Simulation summary

[HSE06-D3(BJ)//r2SCAN+rVV10 with a ωB97M-V cluster correction] α-cristobalite SiO2(101) with 4.9 single silanols per nm², reaction O-AsCl2* + H2O → O-AsCl(OH)* + HCl (co-reactant's ligand exchange; following O-H* + AsCl3 → O-AsCl2* + HCl; the grafted As is bonded to one O of the surface), 1.63 nm² cell (remark: not checked against measurements): reactant Ead (negative for exothermic adsorption) = -0.77 eV, ΔE from infinitely separated reactants to infinitely separated products = 0.22 eV, energy change on going from infinitely separated reactants to surface-bound products, before any desorb = -0.14 eV, E_des of the gas-phase product = 0.36 eV
[HSE06 (partly with r2SCAN force constants) + T-matrix and Boltzmann transport] zinc-blende ZnSe (F-43m, no. 216), Se-site P (P_Se), charge -1, no free-carrier scattering, 1e20 defects/cm³ (remark: the same calculation in r2SCAN missed its lab check on dopants that give free carriers; the defect's scattering is probably a little low): κ_lat(200 K) = 23.9 W m⁻¹ K⁻¹, κ_lat(400 K) = 11.4 W m⁻¹ K⁻¹, κ_lat(600 K) = 7.15 W m⁻¹ K⁻¹
[DD-PBE0 on HSE06 geometries] β-gallium oxide, C interstitial (C_i), charge +1, spin 1/2, about C1 symmetry, nucleus: O with 1 C at 1.40 Å and 2 Ga at 1.93 to 2.10 Å, 1.4 Å from the atom with the most spin (remark: this charge is never the stable one): isotropic hyperfine interaction with the oxygen-17 nucleus = -15.9 MHz, axial component of the ¹⁷O hyperfine tensor, (A∥ − A_iso)/2 = -14.4 MHz, N↑ − N↓ in the atom's Voronoi cell = 0.079 electrons
[DD-PBE0 on HSE06 geometries] hexagonal gallium nitride, N–Sc defect pair (N_i–Sc_Ga), charge +1, spin 1, about Cs symmetry, nucleus: Ga with 4 N at 1.92 to 1.96 Å, 4.51 Å from the atom with the most spin, mean of 2 alike: ⁶⁹Ga nuclear quadrupole coupling eQV_zz/h = -6.87 MHz, N↑ − N↓ in the atom's Voronoi cell = 0.003 electrons
[DD-PBE0 on HSE06 geometries] 4H-SiC (P63mc), interstitial Ag, 4H polytype, charge 0, spin 1/2, about Cs symmetry, nucleus: C with 4 Si at 1.88 to 1.90 Å, 2.88 Å from the atom with the most spin, mean of 2 alike (remark: this charge is never the stable one): isotropic ¹³C hyperfine coupling constant = 14.8 MHz, dipolar part of the ¹³C hyperfine interaction, (A∥ − A_iso)/2 = 2.96 MHz, N↑ − N↓ in the atom's Voronoi cell = 0.035 electrons
[optB88-vdW//rev-vdW-DF2] CH3NC(CH3)NCH2_ads on copper (111) (remark: the same calculation in rev-vdW-DF2 missed its lab check on binding energies): harmonic free energy of adsorption at 10 Pa and 200 °C = -0.13 eV, harmonic free energy of adsorption at 10 Pa and 300 °C = 0.16 eV, harmonic free energy of adsorption at 10 Pa and 400 °C = 0.45 eV
[DFT (PBEsol)] θ-alumina, vacancy–Ca defect pair (V_Al–Ca_Al), in the lowest form on its migration path (remark: depends on the cell's size; a rival form or path lies close; not checked against measurements): ΔV_rel (q = -4, EF = EV) = 11.9 Å^3, ΔV_rel (q = -4, EF = EC) = -16.9 Å^3
[harmonic transition-state theory on rev-vdW-DF2] the reaction Al(CH3)3* → Al(CH3)2* + CH3* on Al/Sc-terminated Al3Sc(111) precovered with 4.3 N(CH3)2 per nm², 1.16 nm² cell (remark: this method missed its lab check on clean surfaces' barriers; the surface itself rearranges; the saddle has no imaginary mode on a rigid slab; the layer rearranges into a higher form than its reference, and a lower one may exist; the barrier may be too low, as DFT didn't follow the whole path): lg(k_fwd/s⁻¹) at 200 °C = -1.2, lg(k_fwd/s⁻¹) at 300 °C = 1.1, lg(k_fwd/s⁻¹) at 400 °C = 2.7
[r2SCAN+rVV10] a-HfO2 with OH coverage of 6.7 nm⁻², surface O atom (bonded to Hf, and to Ta of the adsorbate; 0.1 Å below the adsorbate-free surface's top heavy atom) beside the adsorbed product of the step O-H* + TaCl5 → O-TaCl4* + HCl, coverage 0.84 per nm² (remark: one small patch, and a learned potential made the glass; the product may have lower forms): interatomic distance between bonded O and Hf atoms = 2.10 Å, O–Ta bond length to the adsorbate = 1.81 Å
[optB86b-vdW on r2SCAN geometries] Mo3Si (trimolybdenum silicide) (Pm-3n, no. 223), Li diffusing by the vacancy mechanism, on Mo's site, paired with a vacancy of Mo, rich limits set by the pure elements or spontaneous vacancies, ignoring other compounds (remark: the same calculation in r2SCAN missed its lab check; diffusion in real samples may be far faster): diffusion activation energy at the equilibrium vacancy concentration under Mo-rich conditions = 4.27 eV, diffusion activation energy at the equilibrium vacancy concentration under Si-rich conditions = 3.86 eV
[r2SCAN-D4//ωB97X-D3(BJ)] the gas-phase protolysis WH3Br2 + H2 → WH4Br + HBr (remark: the same calculation in ωB97M-V missed its lab check on transition metals' reaction enthalpies; strong spin-orbit coupling is left out): 298 K reaction enthalpy = 153.2 kJ mol⁻¹
[DFT (r2SCAN)] amorphous In-Zn-O with In:Zn = 2:1, In atom (bonded to 6 O; 3.37 Å from the defect) at an O vacancy (charge +2; the missing O was bonded to 3 In and 1 Zn; nearest metals In at 2.0 Å, Zn at 2.4 Å, In at 2.5 Å, In at 2.6 Å and Zn at 3.2 Å) (remark: not checked against measurements; a learned potential made the glass; without the cell's charged background, about 0.2 eV higher per unit of positive charge; with the core hole its sign may differ): initial-state chemical shift of the In 1s binding energy from its mean in the defect-free film = 0.05 eV, ΔEB(In 1s, initial state) with respect to the same site in the defect-free cell = 0.18 eV
[optB86b-vdW on r2SCAN geometries] W2C (ditungsten carbide) (P-31m, no. 162), Li diffusing by the vacancy mechanism, on W's site, paired with a vacancy of W (remark: not checked against measurements; activation energies built on it missed their lab check): diffusion barrier along [001] = 3.07 eV, Em (3D), upper bound = 3.12 eV, peak energy of the highest impurity–vacancy exchange step, measured from the most strongly bound impurity–vacancy pair = 1.20 eV
[HSE06 on r2SCAN geometries] amorphous In-Ga-O with In:Ga = 1:2, O atom (bonded to 2 In and 1 Ga; 3.20 Å from the defect) at interstitial H (charge +1; as a hydroxyl; nearest metals Ga at 2.2 Å, Ga at 2.4 Å, Ga at 2.7 Å, Ga at 2.7 Å and Ga at 2.8 Å) (remark: such values missed their lab check; a learned potential made the glass; includes a lasting rearrangement of the glass): ¹⁷O quadrupolar coupling constant C_Q = 5.25 MHz
[ωB97M-V/SMD//B3LYP-D4] third transition state in the aqueous cleavage of the Si-Si bond of Si(OH)3-SiH2SiH3 (a cluster model of silicon) by HF, 3 further explicit waters, etchant at 1 mol/L, associative path; at this point: 2 H transfers: IAO charge on the central Si atom = 1.99 e, net atomic charge of the leaving Si from IAO population analysis = -0.21 e
[RPBE//rev-vdW-DF2] the reaction Co(Me-amd)2* → Co(Me-amd)* + Me-amd* on Co/Si-terminated CoSi2(110), Me-amd: N,N'-dimethylacetamidinate (remark: this method puts whole depositions too far uphill): reaction energy at infinite separation of the adsorbed species = -3.14 eV
[DD-r2SCAN] bixbyite In2O3 (Ia-3), Hg on In's site, on the In site with 6 O neighbours at a mean 2.19 Å, net spin 1 μB at charge 0 and 0 μB at charge -1 (remark: the host also self-traps holes; from an extrapolated curve; such barriers missed their lab check, and real ones can be far lower): ΔEb for hole capture, q = -1 (classical, from potential energy curves along the configuration coordinate) = 0.56 eV
[r2SCAN on HSE06 geometries] wurtzite AlN (P63mc), Ca on Al's site next to Mg on Al's site, charge -1, spin 1/2, about Cs symmetry, nucleus: Al with 4 N at 1.87 to 1.90 Å, 4.5 Å from the atom with the most spin, mean of 2 alike (remark: rough, as it's sensitive to the k-mesh; the isotropic part lacks core polarization): isotropic component of the aluminum-27 hyperfine interaction = 3.29 MHz, ²⁷Al dipolar hyperfine coupling b (A∥ = a_iso + 2b) = 1.54 MHz
[PBE0-D3(BJ)/SMD//B3LYP-D4] H2O + Si(OH)3(SbH2) reaction yielding Si(OH)4 + SbH3 in water, undissociated molecules at 1 mol/L in pure water, no explicit solvent (remark: checked against only a few measurements): ΔG_rxn at 25 °C = -81.3 kJ mol⁻¹
[r2SCAN+rVV10] a shorted capacitor of wurtzite Al0.86B0.14N (0001) between Ta(111) electrodes, 8 cation planes thick, ordered alloy with zigzag chains of the rarer cation, bcc Ta strained to fit the film, single domain, at the interface that the polarization points away from (remark: not checked against measurements; an electrode reconstructed; an interface reacted): number of contacts from film N to electrode Ta, normalized by interface area = 19.7 per nm², shortest distance from a film nitrogen atom to an electrode tantalum atom = 2.05 Å, mean interfacial bond length between film N and electrode Ta = 2.32 Å, number of contacts from film B to electrode Ta, normalized by interface area = 1.8 per nm², shortest distance from a film boron atom to an electrode tantalum atom = 2.53 Å, mean interfacial bond length between film B and electrode Ta = 2.53 Å
[r2SCAN+rVV10//rev-vdW-DF2] SiCl3CH3_ads on cobalt (0001) (remark: the same calculation in rev-vdW-DF2 missed its lab check on binding energies): harmonic free energy of adsorption at 10 Pa and 200 °C = 0.60 eV, harmonic free energy of adsorption at 10 Pa and 300 °C = 0.84 eV, harmonic free energy of adsorption at 10 Pa and 400 °C = 1.07 eV
[r2SCAN+rVV10] Ru(0001) with no preadsorbed species, band of the in-plane vibration of H bonded to three Ru (the lower in wavenumber of 2 such; one mode per cell) at the reacting site after the step NMe2* → MeN=CH2* + H* (earlier: NMe2 is adsorbed alone), 1.0 nm² cell (remark: such values missed their lab check in r2SCAN+rVV10; the product may have lower forms): harmonic vibrational wavenumber ν̃ = 804 cm⁻¹, harmonic wavenumber ν̃ of the deuterated analogue (D instead of H) = 569 cm⁻¹
[DFT (r2SCAN)] TiSi (titanium monosilicide) (Pnma, no. 62), Cr diffusing by the vacancy mechanism, on Ti's site, paired with a vacancy of Ti, axes b < c < a (remark: this method missed its lab check): activation energy of diffusion at a fixed vacancy concentration = 2.92 eV
[r2SCAN+rVV10] single Fe atom on unsupported 1H-phase WS2 monolayer with one substitutional O at an upper-face S site, at the transition state for passing through (remark: the path crosses beside the opening): vertical displacement from the sheet midplane, upward positive = -0.07 Å, net atomic charge of Fe from Bader analysis = 0.47 e